DFT results

compound & method & remark & base-10 logarithm of the forward reaction rate constant in s⁻¹ at 200 °C & base-10 logarithm of the forward reaction rate constant in s⁻¹ at 300 °C & base-10 logarithm of the forward reaction rate constant in s⁻¹ at 400 °C & log10 of the reverse rate coefficient in s⁻¹ per surface site at 300 °C, for unit coverages of the reacting species \\
\hline
reaction Hf(MeCp)2(NH2)* → Hf(MeCp)2* + NH2* on Hf/N-terminated HfN(100) & harmonic transition-state theory on optB88-vdW//rev-vdW-DF2 & the same calculation in rev-vdW-DF2 missed its lab check on barriers & 3.7 & 5.5 & 6.7 & 8.7 \\